According to r2SCAN, amorphous AlLaO$_{3}$ on top of GaN (remark: a learned potential made the glass) has an insulator mass density ρ of 4.780 g/cm³ and a high-frequency dielectric constant of the insulator of 3.421.
According to r2SCAN, amorphous Hf0.6Ti0.4O2 on Si (remark: a learned potential made the glass; this method failed its lab check) has an insulator mass density ρ of 6.734 g/cm³ and a high-frequency dielectric constant of the insulator of 4.366.
At the r2SCAN level, amorphous La$_{0.6}$Zr$_{0.4}$O$_{1.7}$ on top of Si (remark: a learned potential made the glass; this method failed its lab check) shows an insulator mass density ρ of 5.717 g/cm³ and a high-frequency dielectric constant of the insulator of 4.247.
At the r2SCAN level, amorphous Sm0.9Nb0.1O1.6 on GaN (remark: a learned potential made the glass) shows an insulator mass density ρ of 6.790 g/cm³ and a high-frequency dielectric constant of the insulator of 4.019.
At the r2SCAN level, amorphous SiO$_{1.45}$N$_{0.36}$ on top of InGaSb$_{2}$ (remark: a learned potential made the glass; this method failed its lab check) shows an insulator mass density ρ of 2.407 g/cm³ and a high-frequency dielectric constant of the insulator of 2.474.
At the r2SCAN level, amorphous Ga$_{0.9}$La$_{0.1}$O$_{1.5}$ on top of GaN (remark: a learned potential made the glass) shows an insulator mass density ρ of 5.070 g/cm³ and a high-frequency dielectric constant of the insulator of 3.441.
At the r2SCAN level, amorphous Ga0.7Sc0.3O1.5 on GaN (remark: a learned potential made the glass) shows an insulator mass density ρ of 4.448 g/cm³ and a high-frequency dielectric constant of the insulator of 3.513.
According to r2SCAN, amorphous P$_{0.9}$Er$_{0.1}$O$_{2.4}$ on top of Si (remark: a learned potential made the glass; this method failed its lab check) has an insulator mass density ρ of 2.338 g/cm³ and a high-frequency dielectric constant of the insulator of 2.056.